Task: estimate the the study of adsorption in HSE06 (starting from r²SCAN's structures) result for the (10-12) surface of Ba₂CaO₃ (space group P-3m1).
Answer: E_ads(H) from HSE06 0.23 eV

Q: What does RPBE give for the (0001) surface of Y2CoNi5 (space group R3m)?
A: The E_ads(N) from RPBE is -0.71 eV.